First-principles data

## ISF on (111) in a chemically disordered fcc Ag0.75Cu0.25 alloy, in the absence of segregation
PBEsol on r²SCAN geometries results
remark: the same calculation in r2SCAN missed its lab check
SFE: 23.1 mJ/m²

## the reaction Ir(CH2CHCH2)* + O* → Ir(CH2CCH2)* + OH* on Ir(111)
r²SCAN+rVV10//rev-vdW-DF2 results
remark: the same calculation in rev-vdW-DF2 missed its lab check
barrier height from the separately adsorbed reactants: 1.85 eV